compound	symmetry	system	functional	remark	result
TiCo6Ge6	#191	-3.6% biaxial strain in the (11-20) plane, other dimensions held	PBEsol	doubtful	elastic strain energy 58.93 meV per atom
CaTiMoO6	#149	-2% uniaxial strain along [0001]	PBE	-	cell volume per atom 12.9 Å3/atom
HfNbSe4	#10	at 3 GPa	PBE+D3(BJ)	-	calculated bandgap energy 0.00 eV
MoNbN	P3m1	-	MACE-MPA-0 (machine-learned potential)	-	VRH shear modulus G 31.82 GPa; Hill-averaged Young's modulus 91.68 GPa; elastic stiffness coefficient c11 364.2 GPa; elastic stiffness coefficient c12 158.8 GPa; elastic stiffness coefficient c13 220.6 GPa; elastic stiffness coefficient c33 401.1 GPa
Y2Sc3AlN6	#156	+1.5% biaxial strain in the (0001) plane	LDA	-	unit-cell edge length a 3.243 Å; unit-cell parameter c 15.45 Å; crystal density 5.001 g/cm³; average nearest-neighbor distance 2.256 Å; distance from nitrogen to the closest atom in its first coordination shell 2.165 Å; longest N bond length in the first coordination shell 2.362 Å
δ′-NbN	-	-	LDA	-	near-Fermi-level density of states (DOS, window half-width ≈ 0.2 eV) 0.320 states/eV per atom; mean Fermi speed 4.094 10⁵ m/s
Ca2HfMnBi4	#115	-0.75% biaxial strain in the (001) plane	PBEsol	-	cell volume per atom 26.7 Å3/atom
Pt3PdGe2Si2	#6	-	PBEsol	-	cell volume per atom 15.5 Å3/atom
GePbCSn	P3m1	-	PBEsol	-	cell volume per atom 23.2 Å3/atom
SiGe	#194	-	LDA	doubtful	near-Fermi-level density of states (DOS, window half-width ≈ 0.2 eV) 0.355 states/eV per atom
WRe7	#47	+1.5% uniaxial strain along [100]	PBEsol	-	longest W bond length in the first coordination shell 2.795 Å; mean strain normal to the load axis -0.429 %
Li3Cr3CoO8	C2/m	-	PBE+U	-	magnetic moment 0.13 μ_B/atom